formula & system & functional & remark & result \\
\hline
Se atom taking the place of an N dangling-bond atom backed by two Si and one Al, near the interface of Si$_{3}$N$_{4}$ deposited on polar-face Al$_{0.25}$Ga$_{0.75}$N & 1.1 Å inside a-Si$_{3}$N$_{4}$, from interface 1, the metal face (0001) of Al$_{0.25}$Ga$_{0.75}$N against Si$_{3}$N$_{4}$ & DFT-HSE06 & one site in one model; a metastable level; the glass itself may hold the carrier; the carrier is trapped on other atoms nearby; this method missed its lab check & E$_{t}$ − E$_{v}$ (+1/0), Al$_{0.25}$Ga$_{0.75}$N 0.96 eV \\
interstitial O near the interface of Al2O3 on Al0.25Ga0.75N(0001) & 0.5 Å into the Al0.25Ga0.75N from interface 1, the Ga face, (0001), of Al0.25Ga0.75N against Al2O3, bonded to 1 Al + 3 Ga at charge +2, bonded to 1 Al + 2 Ga at charge -2 & DFT-HSE06 & one site in one model; includes a wider rearrangement of the stack; the defect moves or rebonds away from this site; its depth differs with its charge; this method missed its lab check & E$_{t}$ − E$_{v}$ (0/-2), Al$_{0.25}$Ga$_{0.75}$N 3.14 eV; trap depth below the Al$_{0.25}$Ga$_{0.75}$N conduction band edge, 0/-2 transition 0.57 eV; (0/-2) charge transition level above the VBM of amorphous Al$_{2}$O$_{3}$ 3.37 eV; separation between the amorphous Al$_{2}$O$_{3}$ conduction-band edge and the 0/-2 trap level, E$_{C}$ − E$_{t}$ 2.07 eV \\